Calculated properties

bare W(110), reaction Hf(MeCp)2Me(OMe) → Hf(MeCp)2(OMe)* + Me* (Hf(MeCp)2Me(OMe) = methoxo(methyl)bis(methylcyclopentadienyl)hafnium) at a full inhibitor layer of trimethoxy(propyl)silane (bound by Si(nPr)(OMe)3 → SiC5H13O2* + CH2O* + ½ H2; 2.0 per nm²), 1.48 nm² cell, gas at 10 Pa
functional: transition-state theory on r2SCAN+rVV10
remark: not checked against measurements; an unconfirmed saddle; the inhibitors move aside, over an unknown barrier; with estimated vibrations
log10 of the prefactor of the reaction from the adsorbed state in s⁻¹ (250 °C): 9.7
log10 of the rate constant of the reaction from the adsorbed state in s⁻¹ (250 °C): -8.5

clean Ru(0001), reaction Hf(NMe2)4 → Hf(NMe2)3* + NMe2* (Hf(NMe2)4 = tetrakis(dimethylamido)hafnium) at a full inhibitor layer of ethanol (bound by EtOH → C2H5O* + ½ H2; 5.7 per nm²), 1.57 nm² supercell, gas pressure 10 Pa
functional: transition-state theory on r2SCAN+rVV10
remark: not checked against measurements; from a constrained structure, not a true saddle; the inhibitors move aside, over an unknown barrier; with estimated vibrations
log10 of the prefactor of the reaction from the adsorbed state in s⁻¹ (250 °C): 8.6
log10 of the rate constant of the reaction from the adsorbed state in s⁻¹ (250 °C): -15.4